wurtzite ZnO, nearest-neighbor Al_Zn–V_Zn pair, charge 0, spin 1/2, about C1 symmetry, nucleus: Zn with 4 O at 1.97 to 1.98 Å, 4.81 Å from the atom with the most spin | HSE | quadrupole coupling eQVzz/h of ⁶⁷Zn 2.69 MHz | field-gradient asymmetry η 0.23 | net spin on the atom (in its Voronoi cell) 0.001 electrons | net p spin on the atom (in its PAW sphere) 0.001 electrons | net d spin on the atom (in its PAW sphere) 0.001 electrons
InGaZnO4 [P2/m], N on O's site next to Sn on Ga's site, Ga and Zn ordered in rows, charge +1, spin 1/2, on the O site with 2 Ga and 2 Zn at a mean 2.03 Å, about C1 symmetry, nucleus: Zn with 4 O at 1.93 to 2.04 Å, 2.52 Å from the atom with the most spin | PBEsol on HSE06 geometries (remark: the sign means little, as η is near 1) | quadrupole coupling eQVzz/h of ⁶⁷Zn 8.95 MHz